{"compound": "RuIrCuZn", "space_group": "#216", "method": "optB88-vdW", "remark": "doubtful: the average over energy may be far from the value at the Fermi level itself, and can even change the other way", "average DOS within approximately ±0.2 eV of the Fermi level [states/eV per atom]": 0.926}
{"compound": "B8 AlAs", "system": "+2% uniaxial strain along [0001]", "method": "OFR2", "average DOS within approximately ±0.2 eV of the Fermi level [states/eV per atom]": 0.224, "mean magnitude of the group velocity on the Fermi surface [10⁵ m/s]": 5.925, "longitudinal stress in uniaxial tension (+) or compression (−) [GPa]": 1.998}